First-principles data

VNb2Mn3 in P4/mmm, on the lattice of TaNb2Mn3 | r2SCAN (remark: without LO-TO splitting) | highest Γ-point phonon frequency 322 cm⁻¹